hybrid DFT (HSE06) run on amorphous (Al2O3)0.379(MgO)0.428(SiO2)0.193 (remark: a learned potential made the glass) finished: theoretical electronic band gap taking tail states into account = 5.00 eV
r²SCAN with HSE06's shift run on amorphous Si0.72Y0.28O1.284N0.384 (remark: a learned potential made the glass) finished: theoretical Tauc gap = 5.28 eV, optical constant n at 633 nm = 1.775
DFT (r2SCAN) run on amorphous (ZnO)0.38(TiO2)0.05(TeO2)0.57 (remark: a learned potential made the glass) finished: static dielectric constant ε0 = 16.7
r²SCAN+rVV10 run on amorphous Ta76Zn24 oxide (remark: a learned potential made the glass) finished: density (d) = 7.565 g/cm3, elastic modulus = 99.9 GPa, average cation coordination number = 5.35, average bond distance = 1.969 Å, formation energy = -2.81 eV per atom
DFT (r2SCAN) run on amorphous Si0.66Al0.22Y0.12O0.663N0.778 (remark: a learned potential made the glass) finished: static dielectric constant ε0 = 9.15
DFT (r2SCAN) run on amorphous (ZrO2)0.79(TiO2)0.21 (remark: a learned potential made the glass) finished: static dielectric constant ε0 = 24.7
DFT (r2SCAN) run on amorphous Ag6Sb38Te20Se36 (remark: a learned potential made the glass) finished: static dielectric constant ε0 = 34.5
r²SCAN+rVV10 run on amorphous (In2O3)0.613(SiO2)0.387 (remark: a learned potential made the glass) finished: density (d) = 5.857 g/cm3, elastic modulus = 97.4 GPa, average cation coordination number = 5.27, average bond distance = 2.059 Å, formation energy = -2.10 eV per atom
r²SCAN+rVV10 run on amorphous Si0.65Al0.35O0.765N0.706 (remark: a learned potential made the glass) finished: density (d) = 2.937 g/cm3, elastic modulus = 175 GPa, average cation coordination number = 4.08, average bond distance = 1.748 Å, formation energy = -2.07 eV per atom
DFT (r2SCAN) run on amorphous Si74C26 (at.%, ρ = 2.487 g/cm³) (remark: a learned potential made the glass) finished: static dielectric constant ε0 = 15.7
DFT (r2SCAN) run on amorphous Ga34In33Zn33 oxide (remark: a learned potential made the glass) finished: static dielectric constant ε0 = 14.1
r²SCAN+rVV10 run on amorphous Si0.58Al0.33Sr0.09O0.698N0.698 (remark: a learned potential made the glass) finished: density (d) = 3.082 g/cm3, elastic modulus = 149 GPa, average cation coordination number = 4.37, average bond distance = 1.894 Å, formation energy = -2.08 eV per atom
r²SCAN with HSE06's shift run on amorphous Ge10As18Sb31S41 (remark: a learned potential made the glass; this method failed a lab check: Tauc gap, between like materials) finished: theoretical Tauc gap = 0.983 eV
r²SCAN+rVV10 run on amorphous (Ta2O5)0.29(ZrO2)0.465(TiO2)0.245 (remark: a learned potential made the glass) finished: density (d) = 6.421 g/cm3, elastic modulus = 111 GPa, average cation coordination number = 6.09, average bond distance = 2.034 Å, formation energy = -3.29 eV per atom
r²SCAN with HSE06's shift run on non-crystalline 56.8ZrO₂–13La₂O₃–10.5Lu₂O₃–19.8BaO (mol%) (remark: a learned potential made the glass) finished: theoretical Tauc gap = 5.20 eV, optical constant n at 633 nm = 2.056
r²SCAN with HSE06's shift run on amorphous Ge27As26Te35S12 (remark: a learned potential made the glass; this method failed a lab check: Tauc gap, between like materials) finished: theoretical Tauc gap = 0.763 eV
hybrid DFT (HSE06) run on amorphous Ge24Si6Sb22Te48 (remark: a learned potential made the glass) finished: theoretical gap without tail states = 1.30 eV
r²SCAN with HSE06's shift run on amorphous HfO0.878N0.748 (remark: a learned potential made the glass) finished: theoretical Tauc gap = 3.28 eV, optical constant n at 633 nm = 2.427
r²SCAN with HSE06's shift run on amorphous Ge24Sb20Te56 (remark: a learned potential made the glass) finished: optical constant n at 1550 nm = 4.995
r²SCAN+rVV10 run on amorphous (TiO2)0.773(La2O3)0.227 (remark: a learned potential made the glass) finished: density (d) = 4.979 g/cm3, elastic modulus = 100 GPa, average cation coordination number = 6.31, average bond distance = 2.197 Å, formation energy = -3.54 eV per atom
DFT (r2SCAN) run on amorphous Ta78Si22 oxide (remark: a learned potential made the glass) finished: static dielectric constant ε0 = 14.6
DFT (r2SCAN) run on amorphous Sn14Ge32S54 (remark: a learned potential made the glass) finished: static dielectric constant ε0 = 21.8
r²SCAN with HSE06's shift run on amorphous (B2O3)0.382(SiO2)0.473(P2O5)0.145 (remark: a learned potential made the glass) finished: theoretical Tauc gap = 7.64 eV, optical constant n at 633 nm = 1.476
DFT (r2SCAN) run on amorphous (La2O3)0.399(ZrO2)0.406(HfO2)0.196 (remark: a learned potential made the glass) finished: static dielectric constant ε0 = 23.9
DFT (r2SCAN) run on amorphous (Al2O3)0.328(SiO2)0.473(B2O3)0.16(P2O5)0.038 (remark: a learned potential made the glass) finished: static dielectric constant ε0 = 5.00
DFT (r2SCAN) run on amorphous Al0.56Si0.29Zr0.15O0.989N0.487 (remark: a learned potential made the glass) finished: static dielectric constant ε0 = 10.3
r²SCAN with HSE06's shift run on amorphous LaO1.072N0.285 (remark: a learned potential made the glass) finished: theoretical Tauc gap = 2.93 eV, optical constant n at 633 nm = 2.257
DFT (r2SCAN) run on amorphous (Ta2O5)0.527(ZnO)0.473 (remark: a learned potential made the glass) finished: static dielectric constant ε0 = 17.5
r²SCAN+rVV10 run on amorphous Si14Sb6Te80 (remark: a learned potential made the glass) finished: density (d) = 5.194 g/cm3, elastic modulus = 18.0 GPa, mean coordination number = 2.46, average bond distance = 2.704 Å, formation energy = 0.0599 eV per atom
r²SCAN with HSE06's shift run on amorphous In78Hf22 oxide (remark: a learned potential made the glass) finished: optical constant n at 633 nm = 2.093
r²SCAN with HSE06's shift run on amorphous Ga8Ge25Te67 (remark: a learned potential made the glass; this method failed a lab check: Tauc gap, between like materials) finished: theoretical Tauc gap = 0.586 eV
r²SCAN with HSE06's shift run on amorphous As39Ge13Se48 (remark: a learned potential made the glass; this method failed a lab check: Tauc gap, between like materials) finished: theoretical Tauc gap = 1.40 eV